Calculations on AgBiSeS (Pmn21) with r²SCAN+D4 yield a cell volume per atom of 23.7 Å³ per atom.